Computed values

Crystal	Space group	Method	m_e* [m₀]
Na3Cr3MoO8	C2/m	r²SCAN+U	2.40
LiCr5S8	Cm	DFT-r2SCAN	3.70